DFT results

Calculations on interstitial O near the a-Al2O3/a-InGaZn4O7 interface (distance to interface 1 = 0.1 Å, in a-Al2O3, CN(O) = 2 at q = +2, CN(Al) = 2 and CN(Zn) = 3 at q = -2) with HSE06 (remark: one site in one model; shallow levels aren't counted; includes a wider rearrangement of the stack; the defect moves or rebonds away from this site) yield an equilibrium charge state for E_F = E_VBM of a-InGaZn4O7 of 2 e and a stable charge state at the CBM of amorphous InGaZn4O7 of -2 e.

With HSE06 (partly with r²SCAN force constants) + T-matrix and Boltzmann transport, we obtain for a vacancy on the Zn sublattice of ZnSe (net charge -2 per defect, number density 1 x 10^20/cm^3, scattering by free charge carriers excluded) (remark: the same calculation in r2SCAN missed its lab check on dopants that give free carriers; the defect's scattering is probably a little low; a lower structure may have been missed; this charge state may not be the stable one) a κ_ph at T = 200 K of 14.4 W m-1 K-1, a κ_ph at T = 400 K of 8.23 W m-1 K-1 and a κ_ph at T = 600 K of 5.65 W m-1 K-1.